Simulation summary

formula, space group, functional, result
C30H32N2, P-1, r2SCAN+rVV10, energy above hull 151 meV/atom; cohesive energy 4.96 eV/atom; density 1.23 g/cm³
SrHfS3, R3c, r²SCAN, energy above hull 51 meV/atom; cohesive energy 5.45 eV/atom; density 5.04 g/cm³; formation energy with spin-orbit coupling -2.045 eV/atom